DFT results

HgZnSTe [P2] by HSE06+D3(BJ) → theoretical widest gap near the Fermi level 1.204 eV, theoretical gap between filled and empty levels 1.204 eV
LaNiCuAl$_{2}$(100) [P4/nmm, #129], 4.2 Å thick film by r²SCAN → mean distance to the nearest neighbour 2.464 Å, distance between the film's outermost nuclei 3.085 Å, shortest distance between two atoms 2.348 Å
PbCdSn$_{2}$Se$_{4}$ [Pm, #6], neutral native Sn interstitial (Sn$_\text{i}$), 32-atom supercell, referenced to the pure elements by LDA (remark: doubtful: it includes the strain energy of another functional's geometry) → defect formation energy 0.92 eV
Ba$_{5}$Bi$_{2}$O$_{2}$ [P4/mmm, #123], Sn substituting for Bi (SnBi) (12-fold site), substituted fraction x = 1/8 by DD-r2SCANH → net spin moment of the cell 1 μB, largest spin moment on one atom 0.430 μB
Pt$_{2}$S$_{3}$ [R$\bar{3}$m, #166], Co substituting for Pt (CoPt) (3-fold site), substituted fraction x = 1/12 by HSE → density of states within about 0.4 eV of the Fermi level 0.181 states/eV per atom
YbCuAs$_{2}$ [P4/nmm, #129], Ge substituting for As (GeAs) (8-fold site), substituted fraction x = 1/16 by SOGGA → density of states within about 0.4 eV of the Fermi level 0.233 states/eV per atom
Cu$_{2}$HgGeSSe$_{3}$(010) [Cm, #8], 12.1 Å thick film by r²SCAN → mean distance to the nearest neighbour 2.326 Å, distance between the film's outermost nuclei 12.32 Å, shortest distance between two atoms 2.119 Å
ZrIrCoZn [F-43m] by r2SCAN+rVV10 (remark: doubtful: a missing or small moment may come from starting with too little spin, or none) → density of states within about 0.4 eV of the Fermi level 0.338 states/eV per atom
AmI$_{2}$(001) [P2$_{1}$/c, #14], 11.4 Å thick film by HSE → largest spin moment on one atom 6.727 μB
Sc4Te4Se [C2/m], I substituting for Te (5-fold site), 1 in 12 by LDA → density of states within about 0.4 eV of the Fermi level 0.498 states/eV per atom
Rh3Ge2 [P-3m1], neutral H interstitial, 30-atom cell by optB88-vdW → density of states within about 0.4 eV of the Fermi level 0.278 states/eV per atom
Cs2InBiI6 [R-3], (10-10) surface, 7.7 Å film by HSE → ionization potential 5.89 eV
La$_{3}$NOS$_{2}$(110) [C2/m, #12], 7.8 Å thick film by GGA-PBEsol → electron affinity 1.80 eV
YCrPt$_{6}$ [P4/mmm, #123], neutral Pt vacancy defect (VPt) (next to 4 Cr and 8 Pt), 32-site supercell by r²SCAN → density of states within about 0.4 eV of the Fermi level 0.883 states/eV per atom, spin polarisation near the Fermi level 36.10 %, largest spin moment on one atom 3.224 μB
VCoSi(11$\bar{2}$0) [R$\bar{3}$m, #166], 5.6 Å thick film by r2SCAN+rVV10 → work function 4.47 eV
TiNb$_{2}$Sn [F$\bar{4}$3m, #216] by WC (remark: doubtful: it includes the strain energy of another functional's geometry) → energy of formation -0.18 eV per atom